AgCsTe (100) surface (No. 129), atoms: as cut by HSE06, as a correction to r2SCAN+rVV10 => HSE06 ionization potential 3.92 eV, electron affinity χ calculated with HSE06 2.16 eV
IrCo₃ (No. 11) by DFT-r2SCAN => magnetization M 1.52 Bohr magnetons per atom
MoCd₃₁Te₂₄Se₈ (No. 35) by r2SCAN+rVV10 (remark: the magnetic order is undecided) => magnetization M 0.06 Bohr magnetons per atom
Bi₂Hf₂N (0001) surface (No. 164) by DFT-r2SCAN => electron work function 3.81 eV
RuZrTe₂ (No. 53) by DFT-r2SCAN => theoretical density 7.05 g cm⁻³, formation energy with respect to competing phases 169 meV per atom, cohesive energy 4.76 eV/atom, D(E_F) 0.31 per eV per atom
La2Pt2O7 (Fd-3m) by DFT-r2SCAN => theoretical density 8.85 g cm⁻³, formation energy with respect to competing phases 1 meV per atom, cohesive energy 5.68 eV/atom
Ir₄Sr₅As₄Br₂F₄ (No. 107) by r2SCAN+rVV10 => formation energy per atom -2.05 eV/atom
Ni9IrGe2 (Cmmm) by DFT-r2SCAN => volume per atom 11.3 A^3/atom
LiBa4Lu3H6O6 (Im-3m) by DFT-r2SCAN => volume per atom 15.4 A^3/atom
Lu2MgHfO6 (P21/c), (111) surface, against: GaAs by DFT-r2SCAN => ionisation potential from a semi-local functional 7.25 eV, EA (semi-local DFT) 1.65 eV
Ta₃IrLa₂O₁₂ (No. 4) by r2SCANh => magnetization M 0.00 Bohr magnetons per atom
CsSbO₂ (No. 15), Ge on the Sb site (GeSb) by the study of a defect (r2SCAN+rVV10, against HSE06's band edges, with one trapped carrier's self-interaction removed) => mid-gap defect formation energy in the most favourable chemical-potential limit 1.26 eV
LiPtRhO4 (P21/m) by a fit to the RPA's screening (on r2SCAN's bands) => screening wavenumber 1.38 Å⁻¹
Li12Mg3Zr6N14 (P-3) by DFT-r2SCAN => shear modulus G 112 GPa, Young's modulus of elasticity 264 GPa
Ni₂La₂Se (01-15) surface (No. 166) by DFT-r2SCAN (remark: on (01−15), next to La and Ni, at a higher saddle than the lowest, with the bond at 1.27 Å) => transition-state (TS) energy for N₂ splitting at the r2SCAN level 0.05 eV
CrAl₃O₆ (No. 146) by DFT-r2SCAN => bulk modulus B 251 GPa